BAlSb2 [P-4m2]; PBEsol0; computed energy band gap 1.20 eV
BaTiO2S [P4/mmm]; DFT-LDA; computed energy band gap 0.41 eV
Pb2ZnN2 [I4/mmm], external pressure of 2.5 GPa; DFT-LDA; computed energy band gap 0.00 eV
Pb2InNbO6 [Amm2], -2% biaxial strain in the (100) plane; HSE06 hybrid DFT; computed energy band gap 4.08 eV